DFT results

At the HSE06 hybrid DFT level, pyrite-type MgSe2 (remark: with a line 86% as strong at 246 cm⁻¹) shows a frequency of the strongest infrared line in HSE06 of 233 cm⁻¹. At the anisotropic Eliashberg theory in r2SCAN level, Bi2 La1 in Cmce, No. 64 shows a superconducting temperature by anisotropic Eliashberg theory in r2SCAN of 0.4 K. According to r2SCAN meta-GGA, sodium trioxovanadate(V) in R3c, No. 161 has an electronic permittivity of 5.10, a lowest optical vibration at Γ of 98 cm⁻¹, a highest vibration at Γ, with the longitudinal shift of 935 cm⁻¹ and a mean frequency of the polar vibrations of 193 cm⁻¹. According to Meep, on r2SCAN, Ir3 Mg2 V1 in P4/mmm, No. 123 has a wire-grid extinction ratio at 365 nm of 34.0 dB and a wire-grid transmittance at 365 nm of 67 %. At the r2SCAN meta-GGA level, K1 O2 Zn2 in I4/mmm, No. 139 shows a least plasma energy over polarisations of 0.83 eV, a ratio of the second-greatest to the greatest of the three principal plasma energies of 1, a share of sunlight that a flat surface absorbs of 57 %, a transmittance of daylight through a film 10 nm thick of 88 %, a plasmonic quality −ε1/ε2 at 633 nm of 0.22 and a reflectance at 633 nm of 44 %. According to r2SCAN meta-GGA, Br4 Ni2 Se1 Te1 V2 in P3m1, No. 156 has a net moment of 0.00 μB per atom. At the HSE06 hybrid DFT level, Br2 Ca1 F2 Sr1 in P4mm, No. 99 shows a calculated least direct gap of 6.39 eV and a calculated band gap with spin-orbit coupling of 6.21 eV. At the anisotropic Eliashberg theory in r2SCAN level, InMoN2 in P3m1 (spin-orbit: if heavy) shows a superconducting temperature by anisotropic Eliashberg theory in r2SCAN, with any correction for spin-orbit coupling of 8.1 K. According to r2SCAN+rVV10, oxygen difluoride (100) in Aea2, No. 41 has an ionization potential of 7.88 eV. According to strained cells' levels (r2SCAN, without spin-orbit coupling), pyrite-type magnesium ditelluride in Pa-3, No. 205 (temperature: 600, bands: hse06, carriers: holes, doping: 19) has a holes' deformation potential of 1.4 eV. At the r2SCAN meta-GGA level, Rh2O3 in Ia-3 shows an energy of formation of -0.77 eV per atom. When Rh2O3 (phase not stated) is measured, the formation enthalpy is -383 kJ/mol (298 K). According to TASK, Ga3 Li1 S2 Sb2 in P-4m2, No. 115 has a calculated excess of the least direct gap over the band gap in TASK of 0.00 eV. At the r2SCAN meta-GGA level, the (100) surface of RbAuO2 in Pmmm shows a surface energy of 0.22 J/m². At the HSE06 hybrid DFT level, Pb1 Ra1 Sr2 Te4 in Cmmm, No. 65 shows a calculated least direct gap of 2.74 eV. According to r2SCAN meta-GGA, Mo2 Ta1 V1 in Fm-3m, No. 225 has a bulk modulus of 237 GPa. According to r2SCAN+rVV10, the (10-12) surface of K3BaCoHf4O12 in P3m1 (remark: may be polar) has a surface energy of 1.14 J/m².